Calculated properties

| formula | space group | functional | average QTAIM atomic volume of Ca [Å3] | average QTAIM atomic volume of Mn [Å3] | average QTAIM atomic volume of H [Å3] | average QTAIM atomic volume of Si [Å3] | average QTAIM atomic volume of O [Å3] |
|---|---|---|---|---|---|---|---|
| Ca2Mn2Si4O11(OH)4·2H2O | C2 | r2SCAN+U | 12.2 | 7.9 | 1.8 | 2.8 | 15.7 |